Simulation summary

compound & space group & theory & wavelength (dip in reflectance) [nm] & reflectance (dip in reflectance) [%] \\
\hline
Sc$_2$Au & #189 & r2SCAN & 540 & 39 \\
La8C3NCl4 & R-3m & r2SCAN & 560 & 17 \\
Sc$_2$Ir$_3$Si & #166 & r2SCAN & 570 & 54 \\
orthorhombic Hf3AuN & Cmcm & r2SCAN & 670 & 48 \\
Y$_2$RuZn$_2$ & #71 & r2SCAN & 500 & 46 \\
TiPdAgAl & #216 & r2SCAN & 540 & 40 \\
LiNi$_6$Si$_6$ & #191 & r2SCAN & 470 & 39 \\
Ru2ZnSn & Fm-3m & r2SCAN & 690 & 27 \\